DFT results

[r2SCAN+rVV10] polar orthorhombic ZrO2 with Ti substituting for 6.25% of the cations, (001) film at -1% biaxial strain, one quasi-random Zr30Ti2O64 cell (remark: not checked against measurements): mean static permittivity (at fixed strain) = 26.3, static permittivity normal to the film (at fixed strain) = 28.7, mean optical permittivity = 5.18, static permittivity along the long axis a (at fixed strain) = 22.2, static permittivity along b (at fixed strain) = 27.9, static permittivity along the polar axis c (at fixed strain) = 28.7
[r2SCAN+rVV10 with PBEsol's Born charges and ε∞] anatase modification of TiO2, (100) film at -0.5% biaxial strain, space group Imma, the ideal anatase cell's axes, single domain at 0 K and fixed strain (remark: this method missed its lab check): mean static permittivity = 46.9, static permittivity normal to the film = 60.7, static permittivity along a = 60.7, static permittivity along b = 52.8, static permittivity along c = 27.2
[r²SCAN] polar orthorhombic (Pca21) Hf0.5Zr0.5O2 with Y on 6.25% of the cation sites, Ge on 3.12% of the cation sites and compensating vacancies on 1.56% of the O sites, stress-free, one quasi-random Zr15Hf14Y2GeO63 cell: mean static permittivity (at fixed strain) = 24.5, static permittivity along the long axis a (at fixed strain) = 20.7, static permittivity along b (at fixed strain) = 25.8, static permittivity along the polar axis c (at fixed strain) = 27.1
[r2SCAN+rVV10] P42/nmc tetragonal HfO2, Y on 6.25% of cation sites, compensating O vacancies on 1.56% of O sites, clamped to the polar phase's (001) plane at +2% biaxial strain, in its own lowest orientation, one quasi-random Hf30Y2O63 cell (remark: this method missed its lab check; the tetragonal cell is distorted, and is tetragonal only on average): mean static permittivity (at fixed strain) = 26.6, static permittivity normal to the film (at fixed strain, with its fourfold axis in the film's plane) = 26.8, lowest principal static permittivity (at fixed strain) = 17.0, middle principal static permittivity (at fixed strain) = 26.5, highest principal static permittivity (at fixed strain) = 36.3
[HSE06] polar orthorhombic (space group No. 29) HfO2 co-substituted with Gd (3.12% of cation sites) and Sc (3.12% of cation sites) plus compensating O-site vacancies (1.56% of O sites), stress-free, one quasi-random Hf30GdScO63 cell: mean static permittivity (at fixed strain) = 20.7, static permittivity along the long axis a (at fixed strain) = 18.3, static permittivity along b (at fixed strain) = 22.1, static permittivity along the polar axis c (at fixed strain) = 21.8
[LDA] 8-formula-unit anatase TiO2 cell containing 2 Gd_Ti and 1 oxygen vacancy (V_O), lowest arrangement found, stress-free, space group P1, the ideal anatase cell's axes a ≤ b, single domain at 0 K and fixed strain (remark: the same calculation in r2SCAN+rVV10 missed its lab check; the anatase cell is probably only metastable; the anatase cell is partly reconstructed): mean static permittivity = 25.8, static permittivity along a = 24.5, static permittivity along b = 27.2, static permittivity along c = 25.8
[GGA-PBEsol] anatase TiO2:Y,F (1 Y replacing Ti, 1 F replacing O, 16-formula-unit cell), lowest arrangement found, stress-free, space group Pm, the ideal anatase cell's axes a ≤ b, single domain at 0 K and fixed strain (remark: the same calculation in r2SCAN+rVV10 missed its lab check; the cell is polar, so this may be a frozen ferroelectric's response): mean static permittivity = 50.8, static permittivity along a = 55.0, static permittivity along b = 69.6, static permittivity along c = 27.9
[LDA] polar Pca2₁ HfO2 containing Al on 12.5% of cation sites together with compensating O-site vacancies on 3.12% of O sites, (111) film at -2% biaxial strain, one quasi-random Hf28Al4O62 cell (remark: not checked against measurements; a more distorted form of the stress-free polar phase is lower): mean static permittivity (at fixed strain) = 22.3, static permittivity normal to the film (at fixed strain) = 22.9, mean optical permittivity = 4.96, static permittivity along the long axis a (at fixed strain) = 18.1, static permittivity along b (at fixed strain) = 22.8, static permittivity along the polar axis c (at fixed strain) = 25.9
[GGA-PBEsol] (B, H) co-doped anatase TiO2 (1 B_Ti + 1 H_i in 8 f.u.), lowest arrangement found, stress-free, space group P1, the ideal anatase cell's axes a ≤ b, single domain at 0 K and fixed strain (remark: the same calculation in r2SCAN+rVV10 missed its lab check; the cell is polar, so this may be a frozen ferroelectric's response): mean static permittivity = 43.2, static permittivity along a = 53.5, static permittivity along b = 55.0, static permittivity along c = 21.1
[r²SCAN] polar Pca2₁ ZrO2 containing Y on 6.25% of cation sites together with compensating O-site vacancies on 1.56% of O sites, (111) film at -2% biaxial strain, one quasi-random Zr30Y2O63 cell (remark: not checked against measurements): mean static permittivity (at fixed strain) = 25.1, static permittivity normal to the film (at fixed strain) = 25.7, mean optical permittivity = 4.95, static permittivity along the long axis a (at fixed strain) = 20.7, static permittivity along b (at fixed strain) = 25.7, static permittivity along the polar axis c (at fixed strain) = 28.9
[GGA-PBEsol] Hf0.5Zr0.5O2:Al,Si (P21/c monoclinic), Al on 6.25% and Si on 3.12% of cation sites, compensating vacancies on 1.56% of O sites, stress-free, one quasi-random Zr15Hf14Al2SiO63 cell: mean static permittivity (at fixed strain) = 19.3, lowest principal static permittivity (at fixed strain) = 16.3, middle principal static permittivity (at fixed strain) = 19.1, highest principal static permittivity (at fixed strain) = 22.6
[r2SCAN+rVV10] tetragonal (P42/nmc) HfO2 co-doped with Al on 6.25% and Ti on 3.12% of the cation sites, with compensating vacancies on 1.56% of the O sites, stress-free, one quasi-random Hf29Al2TiO63 cell (remark: this method missed its lab check; the tetragonal cell is distorted, and is tetragonal only on average): mean static permittivity (at fixed strain) = 27.1, lowest principal static permittivity (at fixed strain) = 19.4, middle principal static permittivity (at fixed strain) = 30.4, highest principal static permittivity (at fixed strain) = 31.6
[r²SCAN] HfO2:Sc (6.25 cat%) in the monoclinic P21/c phase with compensating V_O on 1.56% of sites, clamped to the polar phase's (111) plane at 0% biaxial strain, in its own lowest orientation, one quasi-random Hf30Sc2O63 cell (remark: not checked against measurements): mean static permittivity (at fixed strain) = 24.6, static permittivity normal to the film (at fixed strain, with its long axis at about 55° to the film's normal, its twofold axis at about 55° to the film's normal and the normal within its acute angle) = 21.1, mean optical permittivity = 4.51, lowest principal static permittivity (at fixed strain) = 15.6, middle principal static permittivity (at fixed strain) = 22.6, highest principal static permittivity (at fixed strain) = 35.6
[GGA-PBEsol] monoclinic ZrO2 (P21/c) alloyed with Ge at 9.38% of the metal sites, stress-free, one quasi-random Zr29Ge3O64 cell: mean static permittivity (at fixed strain) = 20.4, lowest principal static permittivity (at fixed strain) = 17.4, middle principal static permittivity (at fixed strain) = 20.8, highest principal static permittivity (at fixed strain) = 22.9
[LDA] polar Pca2₁ phase of HfO2 with 6.25 cat.% Al and 6.25 cat.% Nb, stress-free, one quasi-random Hf28Al2Nb2O64 cell: mean static permittivity (at fixed strain) = 22.1, static permittivity along the long axis a (at fixed strain) = 19.2, static permittivity along b (at fixed strain) = 24.3, static permittivity along the polar axis c (at fixed strain) = 22.7
[LDA] rutile TiO2, (110) film strained 50% of the way to the lattice of MoO2, space group Imma, the ideal rutile cell's axes a ≤ b, single domain at 0 K and fixed strain (remark: the same calculation in r2SCAN+rVV10 missed its lab check; undoped rutile TiO2 comes out much too soft): mean static permittivity = 117, static permittivity normal to the film = 89.5, static permittivity along a = 90.7, static permittivity along b = 90.7, static permittivity along c = 171
[r2SCAN+rVV10] polar Pca2₁ HfO2 containing In on 6.25% of cation sites together with compensating O-site vacancies on 1.56% of O sites, (001) film at -2% biaxial strain, one quasi-random Hf30In2O63 cell (remark: not checked against measurements): mean static permittivity (at fixed strain) = 19.3, static permittivity normal to the film (at fixed strain) = 20.9, mean optical permittivity = 4.70, static permittivity along the long axis a (at fixed strain) = 17.1, static permittivity along b (at fixed strain) = 20.0, static permittivity along the polar axis c (at fixed strain) = 20.9
[LDA] superlattice built from repeated rutile TiO2/ZrO2 (110) bilayers, 3 and 1 cation planes in turn, stress-free, space group P1, the ideal rutile cell's axes a ≤ b, single domain at 0 K and fixed strain (remark: the same calculation in r2SCAN+rVV10 missed its lab check; the rutile cell can't hold a distortion that may lower it; functionals give different space groups; the cell is polar, so this may be a frozen ferroelectric's response; undoped rutile TiO2 comes out much too soft): mean static permittivity = 157, static permittivity normal to the layers = 124, static permittivity along a = 103, static permittivity along b = 101, static permittivity along c = 268
[GGA-PBEsol] anatase TiO2:La,F (1 La replacing Ti, 1 F replacing O, 16-formula-unit cell), lowest arrangement found, stress-free, space group Pm, the ideal anatase cell's axes a ≤ b, single domain at 0 K and fixed strain (remark: the same calculation in r2SCAN+rVV10 missed its lab check; the cell is polar, so this may be a frozen ferroelectric's response): mean static permittivity = 45.9, static permittivity along a = 56.4, static permittivity along b = 54.0, static permittivity along c = 27.3
[r²SCAN] polar orthorhombic (Pca21) Hf0.5Zr0.5O2 with Al on 3.12% of the cation sites, Sc on 3.12% of the cation sites and compensating vacancies on 1.56% of the O sites, stress-free, one quasi-random Hf15Zr15AlScO63 cell: mean static permittivity (at fixed strain) = 23.9, static permittivity along the long axis a (at fixed strain) = 19.8, static permittivity along b (at fixed strain) = 25.5, static permittivity along the polar axis c (at fixed strain) = 26.4
[LDA] polar Pca2₁ ZrO2 containing Sc on 6.25% of cation sites together with compensating O-site vacancies on 1.56% of O sites, (111) film at -1% biaxial strain, one quasi-random Zr30Sc2O63 cell (remark: not checked against measurements): mean static permittivity (at fixed strain) = 23.9, static permittivity normal to the film (at fixed strain) = 24.0, mean optical permittivity = 5.44, static permittivity along the long axis a (at fixed strain) = 20.4, static permittivity along b (at fixed strain) = 25.1, static permittivity along the polar axis c (at fixed strain) = 26.0
[r2SCAN+rVV10 with PBEsol's Born charges and ε∞] anatase TiO2 with 1 Al for Ti and 1 Sb for Ti in 8 formula units, lowest arrangement found, stress-free, space group P-42m, the ideal anatase cell's axes a ≤ b, single domain at 0 K and fixed strain (remark: this method missed its lab check): mean static permittivity = 31.0, static permittivity along a = 37.4, static permittivity along b = 37.4, static permittivity along c = 18.2
[GGA-PBEsol] polar Pca2₁ Hf0.5Zr0.5O2 containing Sr on 6.25% of cation sites together with compensating O-site vacancies on 3.12% of O sites, (111) film at +2% biaxial strain, one quasi-random Hf15Zr15Sr2O62 cell (remark: not checked against measurements; the polar phase is strongly distorted; linear only in small fields; the atoms moved further after the cell was relaxed, which leaves some stress): mean static permittivity (at fixed strain) = 31.1, static permittivity normal to the film (at fixed strain) = 30.8, static permittivity along the long axis a (at fixed strain) = 24.6, static permittivity along b (at fixed strain) = 30.1, static permittivity along the polar axis c (at fixed strain) = 38.5
[r2SCAN+rVV10] ZrO2:Al,Ge (P21/c monoclinic), Al on 6.25% and Ge on 3.12% of cation sites, compensating vacancies on 1.56% of O sites, stress-free, one quasi-random Zr29Al2GeO63 cell: mean static permittivity (at fixed strain) = 19.4, lowest principal static permittivity (at fixed strain) = 16.8, middle principal static permittivity (at fixed strain) = 19.7, highest principal static permittivity (at fixed strain) = 21.7